DFT results

r2SCAN predicts that a neutral silver monovacancy (V_Ag) (site 3 of 4) in Ag4CuIn3 (P3m1, #156) (calculated in a cell of 32 atoms) has a density of states within about 0.4 eV of the Fermi level of 0.288 states/eV per atom.